DFT results

Zn3MnS4 (I-42m) by r2SCAN+rVV10 -> shear modulus 29 GPa, Young modulus 77 GPa
YMn7O12 (Im-3) by r2SCAN+U -> shear modulus 65 GPa, Young modulus 176 GPa
cryolite-type Na3CuF6 (P2_1/c) by r2SCAN+U -> shear modulus 28 GPa, Young modulus 72 GPa
orthorhombic MnFeP by r2SCAN -> shear modulus 109 GPa, Young modulus 273 GPa
CrZr3S6 (R-3) by r2SCAN -> shear modulus 42.6 GPa, Young modulus 102 GPa
NaV2O5 (Pmmn) by r2SCAN -> shear modulus 39 GPa, Young modulus 95 GPa
Ruddlesden–Popper Sr3Ti2O7 (I4/mmm) by r2SCAN+rVV10 -> shear modulus 95 GPa, Young modulus 238 GPa
NaGeSbO5 (C2/c) by r2SCAN+rVV10 -> shear modulus 50 GPa, Young modulus 131 GPa
CrMnB3 (Cmcm) by r2SCAN -> shear modulus 202 GPa, Young modulus 470 GPa
FeCo8 (I4/mmm) by r2SCAN -> shear modulus 108 GPa, Young modulus 275 GPa
SrAu3Ga4 (P4/mmm) by r2SCAN -> shear modulus 22 GPa, Young modulus 60 GPa
CsAsCl4 (P2_1) by r2SCAN -> shear modulus 3 GPa, Young modulus 8 GPa